Computed values

1. Rh(acac)(CO)2(ads) → Rh(CH3C(O)CHC(CH2)O)(CO)2(ads) + H(ads) on Rh(211) at a preadsorbed B coverage of 11.2 nm⁻², 1.78 nm² cell, acac: acetylacetonate: harmonic transition-state theory on RPBE//rev-vdW-DF2 (remark: the surface itself rearranges; may be too fast, as any rise to the separated fragments isn't counted) log10 of the forward rate coefficient in s⁻¹ at 200 °C 4.2, log10 of the forward rate coefficient in s⁻¹ at 300 °C 5.6, log10 of the forward rate coefficient in s⁻¹ at 400 °C 6.6
2. Si(111), with one H on each top Si atom, etch step (*Si)SiI3 + I2(g) → *SiI + SiI4(g) (I2 breaking the last Si-Si back bond; once the site has reacted with 2 HI), 1.15 nm² cell: r2SCAN+rVV10 (remark: not checked against measurements) binding energy of the reactant to the surface (negative if bound) -0.53 eV